Computed values

Na2CdBr4 [Cmmm, #65] / hybrid DFT (HSE06) / computed band gap Eg 4.37 eV